According to r2SCAN, Ca2MoRu3B4 [P2/m] has a net magnetic moment of 0.00 μB/atom.

At the r2SCAN level, KN3 [P4/mmm] shows a net magnetic moment of 0.00 μB/atom.

At the r2SCAN+rVV10 level, monoclinic cesium silver mercury iodide CsAgHg₂I₆ [P2₁] shows a net magnetic moment of 0.00 μB/atom.

At the r2SCAN+rVV10 level, RhPS [Pca21] shows a net magnetic moment of 0.00 μB/atom.

According to r2SCAN, hexagonal intermetallic Zr₅AlSn₃ [P6₃/mcm] has a net magnetic moment of 0.00 μB/atom.

According to r2SCANh, tetragonal CuBaSeF [P4/nmm] has a net magnetic moment of 0.00 μB/atom.

According to r2SCAN+rVV10, rhombohedral radium thorium fluoride RaThF₆ [R3̄] has a net magnetic moment of 0.00 μB/atom.

At the r2SCAN level, orthorhombic thorium iridium germanide Th₂IrGe₄ [Amm2] shows a net magnetic moment of 0.00 μB/atom.

At the PBE level, monoclinic TaRbB₂O₆ [Cm] shows a net magnetic moment of 0.00 μB/atom.

According to r2SCAN+U, CsCoCl4 [F222] has a net magnetic moment of 0.00 μB/atom.

According to r2SCAN+U+rVV10, monoclinic barium manganese oxide BaMn₂O₄ [P2₁/m] has a net magnetic moment of 0.00 μB/atom.

According to r2SCAN+U, Cu3Co3O8 [P-4m2] has a net magnetic moment of 0.43 μB/atom.

At the PBE level, orthorhombic Eu₂OBr₂ [Ibam] shows a net magnetic moment of 2.80 μB/atom.

According to r2SCAN+rVV10, KCuF4 [Pnma] has a net magnetic moment of 0.00 μB/atom.

According to r2SCAN, tetragonal intermetallic Sc₂Hf₂Os₃Pt [P4/mmm] has a net magnetic moment of 0.00 μB/atom.

According to r2SCAN, trigonal intermetallic TiFeCo₂Al₂ [P3m1] has a net magnetic moment of 0.00 μB/atom.

At the PBE level, BiCuOS [P4/nmm] shows a net magnetic moment of 0.00 μB/atom.

According to r2SCAN, tetragonal rhenium oxide ReO₂ [P4₂/mnm] has a net magnetic moment of 0.00 μB/atom.

At the r2SCAN level, scheelite-type W₂GdNaO₈ [I4̄] (remark: the magnetic order is undecided) shows a net magnetic moment of 0.58 μB/atom.

At the r2SCAN+U level, hexagonal Mn₃Na₄Si₂O₉ [P6̄2m] shows a net magnetic moment of 0.00 μB/atom.

According to r2SCAN, hexagonal hafnium rhenium silicide HfReSi [P6̄2m] has a net magnetic moment of 0.00 μB/atom.

At the r2SCAN+U level, triclinic FeNaPO₅ [P1] shows a net magnetic moment of 0.00 μB/atom.

According to r2SCAN, CdGa4Sb4Te [Imm2] has a net magnetic moment of 0.00 μB/atom.

According to r2SCAN, hexagonal intermetallic TaFe₂ [P6₃/mmc] has a net magnetic moment of 1.44 μB/atom.